Simulation summary

LaAsO3 (P21/m) by r²SCAN -> square root of the per-axis mean-square displacement (MSD) of La at 298 K 0.080 Å, square root of the per-axis mean-square displacement (MSD) of As at 298 K 0.074 Å, square root of the per-axis mean-square displacement (MSD) of O at 298 K 0.103 Å
Ti3P-type Nb₃Si by r²SCAN (remark: without LO-TO splitting) -> highest phonon wavenumber at q = 0 (without LO–TO splitting) 415 1/cm
Sc4Ti3O12 (P1), electrons by r2SCAN + SOC -> absolute Seebeck coefficient S(T = 900 K) at doping level N = 1e+18 cm⁻³ -809 uV/K, absolute Seebeck coefficient S(T = 900 K) at doping level N = 1e+19 cm⁻³ -611 uV/K, absolute Seebeck coefficient S(T = 900 K) at doping level N = 1e+20 cm⁻³ -412 uV/K, absolute Seebeck coefficient S(T = 900 K) at doping level N = 1e+21 cm⁻³ -217 uV/K
Ni3N (P6322) by r²SCAN -> mean linear expansion coefficient α at 1000 K 11.7 ×10⁻⁶ K⁻¹, mean linear expansion coefficient α at 1300 K 12.0 ×10⁻⁶ K⁻¹
bismuth indium iridium oxide (BiIn₂IrO₈) (Cmmm, #65), at T = 600 K by r²SCAN -> cubic anharmonicity of the forces at classical thermal amplitudes as a percentage of the harmonic term 20, % of heat-carrying phonon scattering from 4ph processes 16, percentage of κ_lat carried by phonon coherences 6
titanium manganese iridium germanide (TiMnIrGe) (F4̄3m, #216) by r²SCAN -> static dielectric constant ε0 51
strontium magnesium vanadium oxide (SrMg₂V₂O₈) (I4₁cd, #110) by r²SCAN (remark: signs depend on the cell's orientation) -> second-order NLO tensor element d33 -0.46 pm/V, second-order NLO tensor element d31 -0.17 pm/V
barium uranium telluride (BaUTe₄) (C2/m, #12), at T = 300 K by r2SCAN+rVV10 (remark: metallic, and in good metals electrons carry most of the heat; the lattice part leaves out scattering by electrons, so may be too high) -> phonon thermal conductivity (κph) 1.2 W/(m·K), lattice thermal conductivity without isotope scattering 1.2 W/(m·K), κL at 100 nm grain size 0.99 W/(m·K), thermal diffusivity α (lattice only) 1.0 mm²/s, ρc_v 1.18 MJ/(m³ K), specific-heat-weighted anharmonic phonon linewidth in percent of frequency 1.8
barium nickel oxide (Ba₂Ni₃O₈) (C2/m, #12), at T = 600 K by r2SCAN+U -> phonon thermal conductivity (κph) 4.5 W/(m·K), lattice thermal conductivity without isotope scattering 4.5 W/(m·K), κL at 100 nm grain size 3.5 W/(m·K), thermal diffusivity α (lattice only) 1.5 mm²/s, ρc_v 2.93 MJ/(m³ K), specific-heat-weighted anharmonic phonon linewidth in percent of frequency 2.1
α-Zn2V2O7 (C2/c), holes by HSE06 + SOC -> absolute Seebeck coefficient S(T = 900 K) at doping level N = 1e+18 cm⁻³ 753 uV/K, absolute Seebeck coefficient S(T = 900 K) at doping level N = 1e+19 cm⁻³ 555 uV/K, absolute Seebeck coefficient S(T = 900 K) at doping level N = 1e+20 cm⁻³ 356 uV/K, absolute Seebeck coefficient S(T = 900 K) at doping level N = 1e+21 cm⁻³ 160 uV/K
δ′-Ti₂N by r²SCAN -> plasma frequency ωp 3.1 eV, RMS Fermi speed 0.33 ×10⁶ m/s, N_↑(EF) + N_↓(EF) 0.41 per eV per atom, electron-phonon coupling strength 0.34, transport electron-phonon coupling constant 0.37, λtr-weighted median phonon energy 26 meV
potassium aluminum molybdenum oxide (KAlMo₂O₈) (P3̄m1, #164), p-type carriers by r2SCAN + SOC -> absolute Seebeck coefficient S(T = 300 K) at doping level N = 1e+18 cm⁻³ 677 uV/K, absolute Seebeck coefficient S(T = 300 K) at doping level N = 1e+19 cm⁻³ 479 uV/K, absolute Seebeck coefficient S(T = 300 K) at doping level N = 1e+20 cm⁻³ 284 uV/K, absolute Seebeck coefficient S(T = 300 K) at doping level N = 1e+21 cm⁻³ 124 uV/K